Computed values

Within DFT-PBEsol, a neutral indium-on-lanthanum antisite in LaCu2In [Fm-3m, #225] (32-atom cell, from the pure elements) (remark: doubtful) is found to have an E_form of 1.35 eV. The (010) surface plane of Ge3SSeTe [Cm, #8] (5.9 Å film) was studied in DFT-PBEsol, where its calculated minimum direct energy gap equals 0.740 eV. Substitutional antimony on the germanium site in Cd2Zn2SiGeS8 [C2/m, #12] (1 in 4) was studied in DFT-HSE06, where its calculated energy separation between the highest filled and lowest empty states equals 0.235 eV and its max. atomic spin moment ms equals 0.093 Bohr magnetons. Within rSCAN, HfZrSn2O8 [P-1, #2] is found to have a me* of 0.43 m0. Within DFT (LDA), AlB2-type MnB2 is found to have a density of states N(E) averaged over approximately EF ± 0.4 eV of 0.312 states/eV per atom and a max. atomic spin moment ms of 2.092 Bohr magnetons. Experimentally, it has an ordered moment of 2.6 μB (for Mn, 77 K). The (11-20) surface plane of VMoN2 [P-6m2, #187] (4.2 Å film) was studied in DFT (LDA), where its work function equals 4.42 eV. MgSiP2 [Pna21, #33] was studied in DFT-HSE06, where its calculated minimum direct energy gap equals 2.693 eV. When MgSiP2 (chalcopyrite, I-42d) is measured, the band gap is 2.03 eV (298 K, pseudodirect, E perpendicular to c, photoconductivity). A neutral missing aluminum atom in MoAlB MAB phase [Cmcm, #63] (30-atom cell, from the pure elements) was studied in DFT-PBEsol, where its E_form equals 1.52 eV. Substitutional lead on the hafnium site in AlB2-type HfB2 (12.5% Pb) was studied in DFT-PBEsol, where its density of states N(E) averaged over approximately EF ± 0.4 eV equals 0.136 states/eV per atom. Within DFT-PBE, Sr6SnPbO2 [Fm-3m, #225] is found to have a volumetric mass density of 5.233 g/cm^3, a mean nearest-neighbour distance of 2.813 Å, a unit-cell edge length a of 10.39 Å, an avg. distance from Pb to its 12 NNs of 3.673 Å and an avg. distance from Sn to its 12 NNs of 3.673 Å. The (100) surface plane of CdZnTe2 [Pmn21, #31] (6.8 Å film) was studied in PBE0@PBE, where its EA equals 2.94 eV. SrGa2H2 [P-3m1] was studied in r2SCAN+D4, where its density of states N(E) averaged over approximately EF ± 0.4 eV equals 0.045 states/eV per atom. Within r2SCAN+rVV10, the (11-20) surface of In4AlP3As2 [R3m] (4.2 Å film) is found to have an ionization energy of 5.61 eV. Ta6SnPb [Pm-3, #200] was studied in PET-OMat-S (machine-learned potential) (remark: doubtful: the cell and its end members may not have kept one structure), where its enthalpy of mixing ΔH_mix from the Pm-3n end members Ta3Sn and Ta3Pb equals -2.850 meV atom⁻¹. InSbSeTe2 [R3m, #160] was studied in DFT (LDA) (remark: doubtful: it includes the strain energy of another functional's geometry), where its enthalpy of formation equals -0.26 eV per atom. Within MS2, the (10-10) surface of MnNiTe2 [P-3m1] (6.9 Å film) (remark: doubtful) is found to have a density of states N(E) averaged over approximately EF ± 0.2 eV of 0.406 states/eV per atom, a spin polarization near EF of 2.29 % and a max. atomic spin moment ms of 3.716 Bohr magnetons. A neutral gallium-on-boron antisite in calcite-type GaBO3 (40-atom cell) was studied in DFT-PBE, where its mean outward relaxation of the nearest neighbours around the defect equals 0.276 Å and its max. displacement of host atoms equals 0.287 Å. Substitutional hydrogen on the oxygen site (site 3 of 4) in LiTi2O4 [Imm2, #44] (1 in 20) was studied in DFT-r2SCAN, where its density of states N(E) averaged over approximately EF ± 0.4 eV equals 0.238 states/eV per atom. The (010) surface plane of C54 TiGe2 (13.0 Å film) was studied in PBE+rVV10L (remark: doubtful: it includes the strain energy of another functional's geometry), where its surface energy γ equals 1.55 J/m^2. Within optB88-vdW, the (110) surface plane of PdSe2 [Pa-3, #205] (4.5 Å film) (remark: doubtful: it includes the strain energy of another functional's geometry) is found to have a surface energy γ of 0.57 J/m^2. The (11-20) surface of InGaPAs [R3m] (6.2 Å film) was studied in DFT-PBE, where its ionization energy equals 5.14 eV. Cd6Se2STe3 [P31m, #157] was studied in DFT-PBEsol, where its GH equals 14.19 GPa, its E_Hill equals 38.64 GPa, its highest Γ-point phonon frequency of the simulation cell equals 260.5 1/cm, its enthalpy of mixing ΔH_mix from the P3m1 end members Cd2STe and Cd2SeTe equals -1.124 meV atom⁻¹, its Poisson's ratio (Hill) equals 0.361 and its isotropic aggregate VP equals 3.394 km s⁻¹. In [Im-3m, #229] was studied in revPBE (remark: doubtful: the k-mesh, or the interpolation on it, may be too coarse), where its density of states N(E) averaged over approximately EF ± 0.4 eV equals 0.562 states/eV per atom. The (11-20) surface plane of TiTaCN [R3m, #160] (7.7 Å film) was studied in DFT-r2SCAN, where its work function equals 3.52 eV.